{"compound": "La3Ni2Sn3", "space_group": "Cmcm, #63", "method": "DFT (r2SCAN)", "shear modulus [GPa]": 33.2, "Young's modulus [GPa]": 86}